DFT results

Crystal, Space group, Theory, Atomic volume [Å^3/atom]
ordered Mg0.5Zn0.5Si2O5, #38, GGA-PBE, 9.8
Ba3Zr2HfO9, P4/mmm, r2SCAN meta-GGA, 14.7